1. Fe<sub>2</sub>V<sub>2</sub>O<sub>5</sub>F<sub>3</sub> (Pm, monoclinic): r2SCAN+U cell volume per atom 10.8 Å³ per atom
2. Co<sub>5</sub>Ni<sub>3</sub> (P4/mmm, tetragonal): r²SCAN cell volume per atom 10.7 Å³ per atom
3. K<sub>2</sub>Zn<sub>6</sub>O<sub>7</sub> (P4<sub>2</sub>/mnm, tetragonal): r²SCAN formation energy -1.60 eV atom⁻¹
4. CsTl<sub>2</sub>LaF<sub>6</sub> (P-3m1, trigonal): DD-r2SCANH with spin-orbit coupling calculated bandgap energy 6.80 eV